Calculated properties

Our DFT code (r2SCAN, Freysoldt) predicts that vacancy on a threefold site of HfO2 at a relative chemical potential Δμ(O) of −3 eV has an optical detrapping energy of the first captured electron of 2.95 eV, an effective correlation energy U of 0.561 eV and a binding energy (BE) of 0.000 eV.
VASP (PBEsol, Makov-Payne) predicts that threefold vacancy beside Ge in ZrO2 at Δμ(O) = −3.75 eV has an optical detrapping energy of the first captured electron of 2.75 eV and a binding energy (BE) of 0.510 eV.
HSE gives fourfold-coordinated Cl adjacent to Ti and Si in Y2O3 at Δμ(O) = −4.2 eV an optical detrapping energy of the first captured electron of 3.57 eV and a binding energy (BE) of 0.489 eV.